Simulation summary

Within r2SCAN, for the best-conducting or the mean polarisation, 4Hb-TaSe2 (P63/mmc) (wavelength: 633, thickness: 200) is found to have a lowest plasmon excitation energy (polarization-averaged or polarized along the best-conducting direction) of 20.74 eV.
tetragonal MgHfBi (No. 129) was studied in r2SCAN, where its ω$_p$,mid/ω$_p$,min equals 14.9.
Within HSE06, Rb2Sn2O3 (R-3m) is found to have a calculated E$_g$^dir of 1.79 eV, a theoretical density of 4.58 g/cm3 and an energy relative to competing phases of -57 meV/atom.
Within r2SCAN+rVV10, tetragonal SrBr$_2$F (No. 139) is found to have a ΔE$_f$ of -2.50 eV/atom.
Within phonons alone in PBEsol, at 300 K, tetragonal Na$_4$AlGe (No. 129) is found to have an electron mean free path at room temperature of 22.4 nm.
Within Boltzmann equation in PET-MAD, on a structure that the potential relaxed and DFT didn't, tetragonal CuSi$_2$BP$_4$ (No. 82) (temperature: 300) is found to have an average κ$_L$ at room temperature (MLIP, BTE) of 24.79 W/m·K, a lattice thermal conductivity (LTC) along the highest-LTC direction, MLFF-based BTE, 300 K of 26.39 W/m·K, a lattice thermal conductivity along the least conductive direction at room temperature (BTE, machine-learned potential) of 21.59 W/m·K, a κ$_L$,max/κ$_L$,min at room temperature (MLIP, BTE) of 1.22, a κ$_L$,avg (300 K, isotopically pure, BTE, MLIP) of 25.22 W/m·K and a mode-averaged relative phonon linewidth ⟨Γ/ω⟩ (MLFF + BTE, 300 K) of 0.6 %.
Within r2SCAN+rVV10, orthorhombic SnBrCl (No. 62) is found to have an ω$_{max}$(Γ) without LO-TO splitting of 222 cm^-1, a wavenumber of the most intense Raman band in the 120–400 cm⁻¹ region of 204 cm^-1, a scattering efficiency S of the strongest band at Raman shifts from 120 to 400 cm⁻¹ of 705.0 10⁻⁹ per cm and steradian, a total Raman dS/dΩ (non-LO modes, 120–400 cm⁻¹) of 2027.0 10⁻⁹ per cm and steradian and an integrated intensity of the strongest Raman peak between 120 and 400 cm⁻¹ relative to the whole spectrum of 16 %.
rhombohedral CdGaSbS (No. 160) was studied in r2SCAN+rVV10, where its theoretical density equals 5.21 g/cm3, its energy relative to competing phases equals 13 meV/atom and its cohesive energy equals 3.04 eV/atom.